Simulation summary

## a shorted capacitor of wurtzite ZnO (0001) between C-ended TiC(111) electrodes, 8 cation planes thick, rock-salt TiC strained to fit the film, abrupt single-domain model, at the interface that the polarization points toward
r2SCAN+rVV10 results
remark: not checked against measurements; the electrode is strained by up to 5.7%; an electrode reconstructed
areal density of Zn(film)–C(electrode) contacts: 11.1 per nm²
minimum d(Zn–C) across the interface (film Zn, electrode C): 2.03 Å
avg. contact length, film Zn to electrode C: 2.03 Å
areal density of Zn(film)–Ti(electrode) contacts: 33.3 per nm²
minimum d(Zn–Ti) across the interface (film Zn, electrode Ti): 3.19 Å
avg. contact length, film Zn to electrode Ti: 3.22 Å